Simulation summary

With DFT-PBEsol, we obtain for perovskite-structured SrTiO$_{3}$ ((110) film clamped to the lattice of SrIrO3, space group Cc, pseudocubic axes a ≤ b, single domain at 0 K and fixed strain) (remark: the same calculation in r2SCAN+rVV10 missed its lab check; a very soft mode makes the permittivity uncertain normal to the film; the cell is polar, so this may be a frozen ferroelectric's response; omits the quantum motion that keeps real SrTiO3 non-polar) a smallest eigenvalue of the static dielectric tensor of 80.8, a middle eigenvalue of the static dielectric tensor of 251 and a largest eigenvalue of the static dielectric tensor of 357.

Calculations on an O atom (of a hydroxyl; neighbours Ga at 2.00 Å (which has 5 O), In at 2.28 Å (5 O); H at 0.982 Å; 0.98 Å from the defect) at interstitial H (charge +1; as a hydroxyl; nearest metals Ga at 2.4 Å, In at 2.6 Å, Ga at 2.8 Å, Ga at 2.9 Å and Zn at 3.0 Å) in amorphous form of InGaZnO$_{4}$ (1 eV line broadening, absolute energy scale set by the measured peak of ZnO) with r²SCAN with a full core hole (remark: such values missed their lab check; a learned potential made the glass; includes a lasting rearrangement of the glass) yield a X-ray absorption onset E$_{onset}$ at the O K edge (0.25 Mb criterion) of 533.23 eV, an O K-edge XAS intensity-weighted average energy (IWAE, 528–548 eV) of 539.19 eV, a position of the 1st of 3 absorption peaks at the O K edge of 535.0 eV, an energy position of oxygen K-edge XANES peak 2 of 3 of 537.9 eV and an energy position of peak 3 of 3 in the O K-edge absorption spectrum of 539.5 eV.